Compound & Symmetry & Case & Functional & Remark & Result & experimental value \\
\hline
PdFe$_3$Te$_8$ & C2/m, no. 12 & - & PBEsol+DMFT & - & largest long-lived d-shell local moment in the paramagnetic state 0.948 μB; largest instantaneous d-shell magnetic moment 1.846 μB; mass enhancement factor 1.799 & - \\
NaAuCl4 & C2/c & - & TPSSh & - & calculated bandgap energy 2.59 eV & - \\
Rb$_2$Ge$_2$Se$_5$ & P2$_1$/c, no. 14 & - & r²SCAN+rVV10 & - & volume 33.4 Å³/atom & - \\
Pt$_4$Fe$_5$ & I4/mmm, no. 139 & spins alternating (001) planes & r2SCAN & - & density of states within about 0.4 eV of the Fermi energy 0.733 states/eV per atom; maximum atom-resolved spin moment 3.141 μB & - \\
C$_5$H$_4$F$_2$OS$_2$ & C2/c, no. 15 & - & r²SCAN+D3(BJ) & - & theoretical density 1.692 g/cm^3; average nearest-neighbor distance 1.282 Å; lattice parameter a 13.60 Å; b 7.830 Å; c lattice constant 7.199 Å; conventional unit-cell parameter β 111.1 deg & - \\
Hf$_2$N$_2$O & C2/m, no. 12 & +2% biaxial strain in the (001) plane & PBEsol & - & calculated minimum direct energy gap 2.207 eV & - \\
Cu6CoNi & P-6m2 & - & MGGAC & - & magnetic moment per atom 0.27 μB/atom & - \\
Ag$_2$GeSiTe$_4$ & Fmm2, no. 42 & - & HSE06 & - & E$_f$ -0.09 eV per atom & - \\
Co$_2$Ni$_2$Mo$_3$Ta & Fmm2, no. 42 & - & r²SCAN+rVV10 & - & density of states within about 0.2 eV of the Fermi energy 0.716 states/eV per atom & - \\
Ga$_6$NP$_4$As & P3m1, no. 156 & - & MACE-MPA-0 (machine-learned potential) & - & E$_f$ -0.30 eV per atom & - \\
FeBi$_2$TiO$_6$ & R-3, no. 148 & +1.5% biaxial strain in the (0001) plane & PBEsol & - & volume 12.3 Å³/atom & - \\
AlCoRuV & P4mm, no. 99 & - & mBEEF & - & magnetic moment per atom 0.29 μB/atom & - \\
WHgO$_4$ & I4$_1$/a, no. 88 & - & LDA & doubtful: it includes the strain energy of another functional's geometry & E$_f$ -1.82 eV per atom & WHgO4 (C2/c): formation enthalpy -937 kJ/mol (298 K) \\
Pb$_3$Te$_2$Br$_2$ & C2/m, no. 12 & +0.75% biaxial strain in the (001) plane & r2SCAN & - & largest Pb–ligand distance in the first coordination shell 3.341 Å; perpendicular strain ε$_⊥$ along the (001) normal -0.216 % & - \\
Rb$_2$GeH$_5$F & I4mm, no. 107 & - & PBEsol & - & incompressibility 18 GPa & - \\
AuRuTi$_4$ & P4/mmm, no. 123 & - & SevenNet-0 (machine-learned potential) & - & volume 16.4 Å³/atom & - \\
C$_8$H$_{10}$P$_2$ & P2$_1$/c, no. 14 & at 4 GPa & r²SCAN+D3(BJ)-ATM & doubtful & reciprocal of the direction-averaged inverse hole effective mass 2.275 m0 & - \\
VW$_3$S$_8$ & P-6m2, no. 187 & - & HSE06 & doubtful: it includes the strain energy of another functional's geometry & E$_f$ -0.90 eV per atom & - \\
PtSeTe & P6$_3$mc, no. 186 & - & r²SCAN+D3(BJ) & - & theoretical density 9.584 g/cm^3; average nearest-neighbor distance 2.633 Å; lattice parameter a 3.751 Å; c lattice constant 11.42 Å; mean distance d$_{avg}$ of the 6 nearest atoms from the Pt site 2.638 Å & - \\
SnZrBa$_2$O$_6$ & P4/mmm, no. 123 & - & LDA & - & electron band mass 0.32 m0 & - \\
Al$_4$Ga$_3$InSe$_8$ & P3m1, no. 156 & - & BEEF-vdW & - & calculated minimum direct energy gap 1.421 eV & - \\
Bi$_4$Al$_4$GaInP$_2$ & Cm, no. 8 & - & PBEsol & - & incompressibility 50 GPa & - \\
AlB$_4$As$_5$ & Imm2, no. 44 & - & MACE-MPA-0 (machine-learned potential) & - & incompressibility 124 GPa & - \\
Ru$_2$YP$_2$ & P4/nmm, no. 129 & - & HSE06 & doubtful: it includes the strain energy of another functional's geometry & E$_f$ -1.15 eV per atom & - \\
Sn$_2$InCuO$_6$ & R3, no. 146 & -1% uniaxial strain along [11-20] & r2SCAN & doubtful: the average over energy may be far from the value at the Fermi level itself, and can even change the other way & density of states within about 0.2 eV of the Fermi energy 0.683 states/eV per atom & - \\
In4NAs3 & P3m1 & - & HSE06 & - & volume 25.0 Å³/atom & - \\
Sr$_4$PBiS & I4mm, no. 107 & - & PBEsol & - & E$_f$ -1.15 eV per atom & - \\
Pt2NiSi3 & R3m & - & PET-MAD-S 1.6 (machine-learned potential) & - & volume 15.4 Å³/atom & - \\
Al$_2$Nb$_4$BC & P312, no. 149 & on the lattice of Nb4Ga2BC & PBEsol & - & density of states within about 0.4 eV of the Fermi energy 0.364 states/eV per atom & - \\
BaCoF6 & R-3m & - & HSE06 & - & magnetic moment per atom 0.62 μB/atom & - \\
Br$_{2}$FHPb$_{2}$ & P$\bar{4}$m2, No. 115 & - & PBEsol & doubtful: it relaxed to a cell whose proportions differ from the given one's by over 8% & calculated bandgap energy 2.08 eV & - \\
GaIn$_3$Se$_4$ & R3m, no. 160 & +1% biaxial strain in the (0001) plane & HSE06+D3 & - & calculated minimum direct energy gap 1.012 eV; E$_{strain}$ 1.328 meV atom⁻¹; mean in-plane stress σ$_∥$ (positive = tensile) 0.807 GPa & - \\